formula & symmetry & case & theory & calculated minimum direct energy gap [eV] \\
\hline
ordered Ge$_{0.5}$Si$_{0.5}$O$_{2}$ & Cmmm & under uniaxial strain of -2.4% in the [001] direction & DFT (LDA) & 3.091 \\